Simulation summary

According to DFT (LDA), a neutral N-site vacancy (V_N) in rhombohedral AgNO3 (space group R-3c) (30-atom supercell, elemental reference states) (remark: doubtful: it includes the strain energy of another functional's geometry) has a defect formation energy of 3.11 eV.
According to hybrid DFT (HSE06), a neutral In-site vacancy (V_In) (site 1 of 4) in trigonal In4GaAlSb6 (space group P3m1) (36-atom supercell, elemental reference states) (remark: doubtful: it includes the strain energy of another functional's geometry) has a defect formation energy of 3.07 eV.
At the mBEEF level, a neutral Zr-on-Pd antisite (Zr_Pd) (8-fold site) in tetragonal Mg3ZrPd4 (space group P4/mmm) (32-atom supercell, elemental reference states) (remark: doubtful: it includes the strain energy of another functional's geometry) shows a defect formation energy of 2.84 eV.
According to DFT (PBEsol), a neutral native S interstitial (S_i) in orthorhombic LaAuS2 (space group Pbcm) (32-atom supercell, elemental reference states) has a defect formation energy of 1.21 eV.
At the hybrid DFT (HSE06) level, a neutral Ga vacancy (site 2 of 3) in La2Cu3Ga4Al (space group P-4m2) (30-atom cell, from the pure elements) (remark: doubtful: it includes the strain energy of another functional's geometry) shows a defect formation energy of 1.96 eV.
According to hybrid DFT (HSE06), a neutral N vacancy (site 4 of 8) in In2Ga3Al3N8 (space group Cm) (32-atom cell, from the pure elements) (remark: doubtful: it includes the strain energy of another functional's geometry) has a defect formation energy of 5.70 eV.
According to DFT (r2SCAN), a neutral Ru-site vacancy (V_Ru) (8-fold site) in tetragonal WRu5Si4 (space group P4/mmm) (40-atom supercell, elemental reference states) has a defect formation energy of 2.55 eV.
At the hybrid DFT (HSE06) level, a neutral Co-on-P antisite in CoPSe (space group P213) (48-atom cell, from the pure elements) (remark: doubtful: it includes the strain energy of another functional's geometry) shows a defect formation energy of 3.48 eV.
At the hybrid DFT (HSE06) level, a neutral Co-site vacancy (V_Co) (next to 2 Co, 6 Ru, 2 Ti and 2 W) in tetragonal TiWRu3Co3 (space group P-4m2) (32-atom supercell, elemental reference states) (remark: doubtful: it includes the strain energy of another functional's geometry) shows a defect formation energy of 1.73 eV.
According to r2SCAN+D4, a neutral Ag-on-Al antisite (Ag_Al) (next to 2 Ag and 10 Cu) in orthorhombic Ag2Cu7Al3 (space group Imm2) (36-atom supercell, elemental reference states) (remark: doubtful: it includes the strain energy of another functional's geometry) has a defect formation energy of 1.06 eV.
According to r2SCAN+SOC, a neutral Au vacancy in Au3VSe4 (space group P-43m) (32-atom cell, from the pure elements) (remark: doubtful: it includes the strain energy of another functional's geometry) has a defect formation energy of -0.20 eV.
According to hybrid DFT (HSE06), a neutral C interstitial defect (C_i) in tetragonal Ru4Al3B2 (space group P4/mmm) (36-atom supercell, elemental reference states) (remark: doubtful: it includes the strain energy of another functional's geometry) has a defect formation energy of 2.78 eV.
At the DFT (PBEsol) level, a neutral Sr interstitial in SrGa6 (space group P4/mmm) (28-atom cell, Sr-rich) (remark: doubtful) shows a defect formation energy of 3.14 eV.
At the DFT (r2SCAN) level, a neutral Fe-site vacancy (v_Fe) (site 3 of 3) in rhombohedral V3Fe3Al2 (space group R3m) (32-atom supercell, elemental reference states) (remark: doubtful) shows a defect formation energy of 2.47 eV.
According to DFT (r2SCAN), a neutral As vacancy (site 1 of 4) in Ga3PAs2 (space group P3m1) (36-atom cell, from the pure elements) (remark: doubtful) has a defect formation energy of 3.67 eV.
At the DFT (r2SCAN) level, a neutral Nb-site vacancy (V_Nb) in tetragonal Hf2Ta2NbC5 (space group I4/mmm) (50-atom supercell, elemental reference states) shows a defect formation energy of 5.37 eV.
According to MACE-MPA-0 (machine-learned potential), a neutral Ir-on-Cr antisite (Ir_Cr) in tetragonal CrIrPt2 (space group P4/mmm) (32-atom supercell, elemental reference states) has a defect formation energy of 1.48 eV.
According to vdW-DF-C09, a neutral P vacancy in CaP2O4H4 (space group C2/c) (44-atom cell, from the pure elements) (remark: doubtful: it includes the strain energy of another functional's geometry) has a defect formation energy of 1.90 eV.
At the DFT (r2SCAN) level, a neutral O-site vacancy (V_O) (site 2 of 8) in monoclinic ordered Mg0.875Zn0.125O (space group Cm) (32-atom supercell, elemental reference states) shows a defect formation energy of 5.85 eV.
According to DFT (r2SCAN), a neutral Mn-site vacancy (V_Mn) in cubic MnPd7 (space group Fm-3m) (Pd-rich environment, 32 atoms per supercell) (remark: not the ground state; doubtful) has a defect formation energy of 0.80 eV.
According to DFT (PBEsol), a neutral Zn-site vacancy (V_Zn) (site 2 of 2) in tetragonal Hf4CuZn3 (space group P4/mmm) (32-atom supercell, elemental reference states) has a defect formation energy of 1.77 eV.
According to MS0, a neutral Pt-on-Zr antisite (Pt_Zr) (14-fold site) in tetragonal Zr4PtCu (space group P4/mmm) (24-atom supercell, elemental reference states) (remark: doubtful: it includes the strain energy of another functional's geometry) has a defect formation energy of -0.05 eV.
At the DFT (LDA) level, a neutral Pd-on-Cu antisite in Hf4PdCu (space group P4/mmm) (54-atom cell, from the pure elements) (remark: doubtful: it includes the strain energy of another functional's geometry) shows a defect formation energy of -1.30 eV.
At the DFT (PBEsol) level, a neutral Ta-site vacancy (V_Ta) in rhombohedral Ta3W (space group R-3m) (W-rich environment, 32 atoms per supercell) shows a defect formation energy of 3.38 eV.